Computed values

Q: What does r²SCAN give for substitutional Cl on the O site in amorphous Ga-Zn-O (Ga:Zn = 1:5) (remark: a learned potential made the glass; not checked against measurements)?
A: The site-to-site spread (1σ) in the reaction energy of filling V_O from ½Cl2 (empty q = +2, filled q = +1, E_F at the CBM) is 0.71 eV.

Q: What does HSE06 (relaxed in HSE06) give for substitutional F on the O site in amorphous Ga-Zn-O (Ga:Zn = 2:1) (remark: a learned potential made the glass; not checked against measurements)?
A: The site-to-site spread (1σ) in the reaction energy of filling V_O from ½F2 (empty q = 0, filled q = +1, E_F at the CBM) is 0.41 eV and the site-to-site spread (1σ) in the reaction energy of filling V_O from ½F2 (empty q = +2, filled q = +1, E_F at the CBM) is 0.47 eV.